Simulation summary

r2SCAN on r2SCAN+rVV10 geometries run on amorphous Zr2Al2O7, reaction Zr-O + H2O → Zr-OH + H-O of one molecule with one Zr-O bond, at one 2.06 Å bond picked as typical, with the attacked Zr bonded to 8 O, and the leaving O to 3 Zr at angles of 111° and 121° to the bond (remark: the same calculation in r2SCAN+rVV10 missed its lab check on reaction energies; a learned potential made the glass; other bonds change too; the search is unsure in glasses with a metal; the attacked bond doesn't fully break) finished: ΔrE relative to the infinitely separated molecule and glass, negative if exoergic = 1.80 eV
rev-vdW-DF2//r2SCAN+rVV10 run on Si(100)-(2×1) surface with every surface dimer terminated by one F per atom, etch step (*Ge)SiF3 + *Ge-F → *Ge + *Ge + SiF4(g) (SiF4 leaving, with a neighbour's F; once the site has reacted with 2 F2; Ge in place of three of the site's Si neighbours), 1.18 nm² cell (remark: r2SCAN+rVV10 missed its lab check on desorption) finished: reaction energy including product desorption = -0.44 eV, product desorption energy = 0.30 eV
rev-vdW-DF2 run on surface reaction CH3CH(CH3)O_ads → CH3C(CH3)O_ads + H_ads on single-crystal Mo(110) (remark: not checked against measurements) finished: reaction energy with each species adsorbed separately = 0.02 eV
RPBE//rev-vdW-DF2 run on the reaction SiI3CH2CHCH2* → CH2CHCH2* + SiI3* on Si-terminated NiSi2(111) (remark: not checked against measurements) finished: reaction energy with each species adsorbed separately = -0.56 eV
r2SCAN+rVV10//rev-vdW-DF2 run on SiF2I2(a) → SiFI2(a) + F(a) step on the C49-TiSi2(021) slab terminated by Si (bulk cell with a < c < b) (remark: not checked against measurements) finished: reaction energy with each species adsorbed separately = -0.72 eV
rev-vdW-DF2//r2SCAN+rVV10 run on bare Ru(0001) surface, reaction Ru(cymene)(chd) → C16H21Ru* + H* (by C-H scission; Ru(cymene)(chd) = (1,3-cyclohexadiene)(p-cymene)ruthenium) at a full inhibitor layer of acetylacetone (enol) (bound by Hacac → C5H7O2* + ½ H2; 2.5 per nm²), 1.57 nm² cell (remark: not checked against measurements; a spectator ligand has slipped on or left its metal; other bonds change too; the inhibitors move aside, over an unknown barrier) finished: ΔE, separated reactants → adsorbed products = -0.13 eV
optB88-vdW//rev-vdW-DF2 run on reaction RhCl(CO)2* + Si* → Rh(CO)2* + SiCl* on Si-terminated MnP-type RhSi(011) (axes b < a < c) (remark: this method puts whole depositions too far uphill) finished: reaction energy with each species adsorbed separately = -0.32 eV
HSE06-D3(BJ)//r2SCAN+rVV10 run on OH-terminated amorphous HfO2 (6.7 OH nm⁻²), reaction O-H* + HfCp(NMe2)3 → O-Hf(C5H5)(NMe2)2* + HNMe2 (HfCp(NMe2)3 = (cyclopentadienyl)tris(dimethylamido)hafnium) at a full inhibitor layer of acetylacetone (enol) (bound by Hacac + OH* → C5H7O2* + H2O; 3.3 per nm²), less one molecule per cell,, 1.19 nm² cell (remark: not checked against measurements; a surface atom is drawn up, over an unknown barrier; one patch of a glass that a learned potential made) finished: ΔE, separated reactants → adsorbed products = 0.13 eV, overall energy change of reaction from isolated reactants to isolated products = -0.40 eV
RPBE//rev-vdW-DF2 run on BN* dissociation to B* and N* on the Si-terminated (112) surface of tetragonal MoSi2 (remark: not checked against measurements; the surface itself rearranges; an adsorbed atom has sunk below the surface) finished: reaction energy with each species adsorbed separately = -0.05 eV
RPBE//r2SCAN+rVV10 run on (110) RuAl with 4.0 F nm⁻² on its terrace, etch step *AlF + *F → AlF2(g) (the Al is an adatom, and takes F from the terrace), 1.00 nm² cell (remark: not checked against measurements; its electronic state is in doubt; r2SCAN+rVV10's magnetism here may be an artefact; the open-shell product is less sure) finished: reaction energy including product desorption = 2.13 eV, product desorption energy = 2.60 eV
r2SCAN+rVV10 run on Zn2SiO4 (amorphous), reaction Zn-O + H2O → Zn-OH + H-O of one molecule with one Zn-O bond, at one 1.9 Å bond picked as typical, with the attacked Zn bonded to 4 O, and the leaving O to 1 Si and 2 Zn at angles of 113° and 119° to the bond (remark: this method missed its lab check on reaction energies; a learned potential made the glass; other bonds change too; the search is unsure in glasses with a metal; the attacked bond doesn't fully break; includes a lasting rearrangement of the glass) finished: ΔrE relative to the infinitely separated molecule and glass, negative if exoergic = 0.66 eV
r2SCAN+rVV10//rev-vdW-DF2 run on surface reaction H2O_ads → OH_ads + H_ads on single-crystal Rh(211) (remark: not checked against measurements; the slab's lower magnetic state isn't used) finished: reaction energy with each species adsorbed separately = -0.58 eV
rev-vdW-DF2 run on dissociation of adsorbed BO into adsorbed B and O on W(110) (remark: not checked against measurements) finished: reaction energy with each species adsorbed separately = -0.43 eV
r2SCAN+rVV10//rev-vdW-DF2 run on surface step SiClN(CH3)2(ads) → N(CH3)2(ads) + SiCl(ads) on CsCl-structured RuSi(110) with mixed Ru/Si termination (remark: not checked against measurements) finished: reaction energy with each species adsorbed separately = 0.93 eV
optB88-vdW//rev-vdW-DF2 run on SiCl3N(CH3)2* dissociation to SiCl2N(CH3)2* + Cl* over Si-terminated TiSi(210) (lattice constants b < c < a) (remark: not checked against measurements) finished: reaction energy with each species adsorbed separately = -1.47 eV
r2SCAN+rVV10 run on bare Cu(111) surface, reaction PhCOOH → C7H5O2* + H* (by O-H scission; PhCOOH = benzoic acid), 0.88 nm² cell (remark: not checked against measurements) finished: energy change from isolated reactants to adsorbed products, surface annealed = -1.26 eV
HSE06-D3(BJ)//r2SCAN+rVV10 run on methylated a-SiO2 (SiOCH model) with 2.8 Si-CH3 and 1.4 OH per nm², reaction C-H* + RuO4 → C-(RuO4·H)* at a full inhibitor layer of butyltrihydroxysilane (bound by Si(nBu)(OH)3 → SiC4H11O3* + H*; 2.8 per nm²), 1.45 nm² cell (remark: not checked against measurements; one patch of a glass that a learned potential made; the slab may have a lower form) finished: ΔE, separated reactants → adsorbed products = -1.67 eV
r2SCAN+rVV10//rev-vdW-DF2 run on reaction Ti(N(CH3)2)2CpN* + H* → Ti(N(CH3)2)CpN* + HN(CH3)2* on N/Ti-terminated TiN(100) (remark: this method puts whole depositions too far uphill) finished: reaction energy with each species adsorbed separately = -0.97 eV
r2SCAN+rVV10//rev-vdW-DF2 run on the reaction AlCl2* → AlCl* + Cl* on Co(0001) (remark: this method puts whole depositions too far uphill) finished: reaction energy with each species adsorbed separately = -0.41 eV
HSE06-D3(BJ)//r2SCAN+rVV10 run on AlN(0001) fully covered by NH2 and NH3 in a 3:1 ratio, one per top Al site, reaction N-H* + MoO2Br2 → N-MoO2Br* + HBr, 1.00 nm² cell (remark: not checked against measurements; the polar slab has an unscreened field) finished: overall energy change of reaction from isolated reactants to isolated products = 0.07 eV
r2SCAN+rVV10//rev-vdW-DF2 run on elementary step CH3NCH2CHN(CH2)CH3* → CH3NCH2CH* + CH3NCH2* on NiSi(111) with mixed Ni/Si termination (remark: not checked against measurements) finished: reaction energy with each species adsorbed separately = -1.58 eV
rev-vdW-DF2 on r2SCAN+rVV10 geometries run on amorphous HfAl2O5, reaction Hf-O + H2O → Hf-OH + H-O of one molecule with one Hf-O bond, at one 2 Å bond picked as typical, with the attacked Hf bonded to 7 O, and the leaving O to 1 Al and 2 Hf at angles of 103° and 121° to the bond (remark: the same calculation in r2SCAN+rVV10 missed its lab check on reaction energies; a learned potential made the glass; other bonds change too; the search is unsure in glasses with a metal; the attacked bond doesn't fully break) finished: ΔrE relative to the infinitely separated molecule and glass, negative if exoergic = 0.15 eV
rev-vdW-DF2 run on elementary step SiHI* → SiH* + I* at the Co/Si-terminated (100) surface of CoSi (remark: not checked against measurements; a bond is so stretched that an adsorbate may be little more than its pieces) finished: reaction energy with each species adsorbed separately = 0.20 eV
RPBE//r2SCAN+rVV10 run on hydroxyl-terminated α-Al2O3(0001), 15.3 bridging OH per nm², reaction O-H* + O-SiHCl2* → (O)2SiHCl* + HCl (later ligand exchange; following O-H* + SiHCl3 → O-SiHCl2* + HCl; the grafted Si is bonded to one O of the surface), 1.37 nm² cell (remark: not checked against measurements) finished: ΔE_rxn (separated products) = 0.14 eV, ΔE_rxn (adsorbed products, before desorption) = 0.26 eV, desorption energy of the gaseous product = -0.11 eV
optB88-vdW//rev-vdW-DF2 run on the reaction CH3CH(CH3)NCHCNC(CH2)CH3* → CH3CH(CH2)NCHCNC(CH2)CH3* + H* on Ni-terminated δ-Ni2Si(100) (axes b < a < c) (remark: not checked against measurements) finished: reaction energy with each species adsorbed separately = 0.63 eV
optB88-vdW//rev-vdW-DF2 run on TaI4* → TaI3* + I* on the Si-terminated TaSi2(10-12) surface (remark: this method puts whole depositions too far uphill; the surface itself rearranges) finished: reaction energy with each species adsorbed separately = -0.58 eV
rev-vdW-DF2 on r2SCAN+rVV10 geometries run on organosilicate glass (SiCOH) with 25% of its bridges as Si-CH2-Si (Si32C16O48H32 model), reaction Si-C + H2 → Si-H + H-C of one molecule with one Si-C bond, at one 1.88 Å bond picked as typical, with the attacked Si bonded to 2 O and 2 C, and the leaving C to 2 H and 2 Si at angles of 107°, 108° and 118° to the bond (remark: the same calculation in r2SCAN+rVV10 missed its lab check on reaction energies; the glass is a bond-switching model) finished: ΔrE relative to the infinitely separated molecule and glass, negative if exoergic = 0.49 eV
RPBE//rev-vdW-DF2 run on the reaction chain-C6* → CCCCC* + C* on Al-terminated θ-CuAl2(001), chain-C6: a chain of bare carbon atoms (remark: not checked against measurements; the surface itself rearranges) finished: reaction energy with each species adsorbed separately = -0.07 eV
RPBE//rev-vdW-DF2 run on the reaction Ta(NH2)(HI)I2* → Ta(NH2)I2* + HI* on N-terminated ε-TaN(10-11) (remark: this method puts whole depositions too far uphill) finished: reaction energy with each species adsorbed separately = -0.67 eV
PBE0-D3(BJ) on r2SCAN+rVV10 geometries run on a-SiC:H with 42 at.% H (modeled as Si40C44H60), reaction Si-H + HF → Si-F + H2 of one molecule with one Si-H bond, lowest found in a search over such bonds (remark: the same calculation in r2SCAN+rVV10 missed its lab check on reaction energies; the glass is a bond-switching model) finished: E(reacted glass) + E(gas-phase by-product) − E(pristine glass) − E(gas-phase reactant) = -1.34 eV
optB88-vdW//rev-vdW-DF2 run on the reaction SiCl3I* → SiCl2I* + Cl* on Si-terminated IrSi(011) (axes b < a < c) (remark: not checked against measurements) finished: reaction energy with each species adsorbed separately = -1.70 eV
HSE06-D3(BJ)//r2SCAN+rVV10 run on H-covered Si(001)-2×1, with its top two layers of Ge, reaction H* + H* → H2(g) (recombinative desorption; both atoms leave one Ge atom) with both atoms from the first of two neighbouring top atoms that aren't dimerised (GeH-H and GeH-H), 2.36 nm² cell (remark: not checked against measurements) finished: ΔE_rxn (separated products) = 0.89 eV, ΔE_rxn (adsorbed products, before desorption) = 1.03 eV